crystal	space group	system	theory	remark	result
Al$_3$S$_4$	No. 12	-	HSE06 hybrid DFT	doubtful: it includes the strain energy of another functional's geometry	formation energy -0.99 eV per atom
Co$_4$FePt	No. 191	-	EAM (force field)	-	volume 11.6 Å³ per atom
As$_4$Te$_3$	No. 166	-1.5% strain applied along the [0001] axis	rev-vdW-DF2	-	energy relative to the unstrained cell 0.765 meV/atom; uniaxial stress, positive in tension -0.592 GPa
Cr$_2$NiSe$_6$Ti	No. 146	-	r2SCAN meta-GGA	-	formation energy -0.81 eV per atom
BIr$_4$Ni$_2$Ti$_2$	No. 139	-	GGA-PBEsol	without LO-TO splitting	highest zone-center phonon 731 cm⁻¹
Al$_3$As$_2$P	No. 164	-	PBEsol+D3	doubtful	density of states within about 0.2 eV of the Fermi level 0.355 states/eV per atom
AgCu$_2$Sn$_4$	No. 12	-	r2SCAN meta-GGA	-	formation energy 0.10 eV per atom
Sc4PtAuAg6	I4mm	-	r2SCAN+rVV10+SOC	-	density of states within about 0.4 eV of the Fermi level 0.394 states/eV per atom
Fe$_7$Pt	No. 123	-	WC	-	volume 11.9 Å³ per atom
Ba$_4$GaO$_8$Ta	No. 65	-	HSE06+BSE	-	binding energy of the lowest direct exciton 0.538 eV; energy of the lowest bright exciton 4.323 eV; reflectance at 589 nm 12.39 %; refractive index at 589 nm 2.086
ordered Li$_2$Si$_{0.5}$Ge$_{0.5}$S$_3$	No. 8	biaxially strained by -1.5% in the (001) plane	RS-DDH	-	theoretical smallest direct gap 2.867 eV
AuInSe2	R-3m	-	HISS	-	theoretical band gap 0.00 eV
HfLu$_2$MgO$_6$	No. 146	-	r2SCAN meta-GGA	-	median energy of the optical transitions 9.988 eV
SrPbBi2	P4/mmm	on the lattice of SrGaBi2	DFT-LDA	-	density of states within about 0.2 eV of the Fermi level 0.589 states/eV per atom; mean Fermi velocity 7.177 10⁵ m/s
MnNbZn$_4$	No. 216	-	PET-OMat-S (machine-learned potential)	-	formation energy 0.01 eV per atom
CoP$_4$Rh$_3$Sb$_4$	No. 1	-	MACE-MPA-0 (machine-learned potential)	-	lowest optical phonon at the zone centre (negative if imaginary) 77.10 cm⁻¹
C$_3$Ti$_4$	No. 166	-	GGA-PBEsol	-	elastic constant C33 338.6 GPa; elastic constant C44 66.20 GPa; Poisson's ratio (Hill average) 0.249; longitudinal speed of sound in a polycrystal 8.324 km/s; transverse speed of sound in a polycrystal 4.810 km/s; elastic Debye temperature 709.6 K
ordered Ta$_{1.5}$Nb$_{0.5}$O$_5$	No. 8	under 4 GPa pressure	TM	doubtful	hole mass (harmonic mean over directions) 2.009 m_e
AuNb	No. 123	-	GGA-PBEsol	-	lowest optical phonon at the zone centre (negative if imaginary) 132.5 cm⁻¹
BiKSTe	No. 160	-	optPBE-vdW	-	volume 32.6 Å³ per atom
Zr4O2SbS	P-6m2	+2.25% shear strain between [0001] and [1-100]	r2SCAN+SOC	-	theoretical band gap 0.00 eV
GST-124 (GeSb$_2$Te$_4$)	No. 166	-	GGA-PBEsol	-	volume 28.9 Å³ per atom
V2TaNbO8	Cmm2	spins ferromagnetic	r2SCAN+rVV10	-	magnetic moment 0.33 μB per atom
BiO$_2$SbSe	No. 65	biaxially strained by -2.25% in the (001) plane	MACE-MPA-0 (machine-learned potential)	-	volume 17.7 Å³ per atom